Computed values

Formula & System & Functional & Remark & Calculated minimum filled-to-empty band gap E_gap of the doped material across the Brillouin-zone sampling points [eV] \\
\hline
4H-SiC (P63mc) with a substitutional Ti concentration of 3.0×10²¹/cm³ (6.25% of Si lattice sites) & periodic supercell, dopant charge state q = 0, k site next to 4 C, undoped r2SCAN cell parameters, site point group 3m, SOC not included & r2SCAN & not checked against measurements; another form is close in energy, and other methods may prefer it; other states lie between the host-like edges & 2.601 \\
InAlP2 (P-4m2) with Sn on 12.5% of the Al sites (1.4×10²¹ cm⁻³) & ordered alloy, periodic array of neutral dopants, at the undoped r2SCAN lattice, no spin-orbit coupling & TASK on r²SCAN geometries & not checked against measurements; other states lie between the host-like edges; its carriers are neither clearly free nor bound & 0.074 \\
4H-SiC (P63mc) with a substitutional S concentration of 3.0×10²¹/cm³ (6.25% of Si lattice sites) & dopants: neutral and periodic, site: quasi-cubic, neighbors: 4 C, lattice: undoped r2SCAN, site symmetry: m, SOC: off & LAK on r²SCAN geometries & not checked against measurements; other states lie between the host-like edges & 0.650 \\
MgZnO2 in space group Pmc2₁ with 3.12% Ge substitution on the Mg sublattice, 6.6×10²⁰ cm⁻³ & ordered-alloy model without spin-orbit coupling, periodic arrangement of neutral dopant atoms, undoped bulk r2SCAN cell dimensions & TASK on r²SCAN geometries & not checked against measurements; other states lie between the host-like edges & 2.338 \\
InGaZnO4 (R3m) with Te on 11.1% of the Ga sites (1.4×10²¹ cm⁻³) & crystal with Ga and Zn in separate layers, periodic array of neutral dopants, at the undoped r2SCAN lattice, site symmetry m, no spin-orbit coupling & r2SCAN & not checked against measurements; another form is close in energy, and other methods may prefer it & 0.594 \\